Simulation summary

Q: What does optB86b-vdW give for 6-layer MoS2 in AbA BcB CaC BcB CaC AbA stacking (sites lettered from the bottom, anions in capitals) (remark: not checked against measurements)?
A: The ⟨φ⟩_2 − ⟨φ⟩_1 (layer averages of the electrostatic potential at the atoms, numbered from the lowest layer) is -50.2 mV, the ⟨φ⟩_3 − ⟨φ⟩_2 (layer averages of the electrostatic potential at the atoms, numbered from the lowest layer) is -57.7 mV, the ⟨φ⟩_4 − ⟨φ⟩_3 (layer averages of the electrostatic potential at the atoms, numbered from the lowest layer) is 56.7 mV, the ⟨φ⟩_5 − ⟨φ⟩_4 (layer averages of the electrostatic potential at the atoms, numbered from the lowest layer) is -58.4 mV and the ⟨φ⟩_6 − ⟨φ⟩_5 (layer averages of the electrostatic potential at the atoms, numbered from the lowest layer) is -66.5 mV.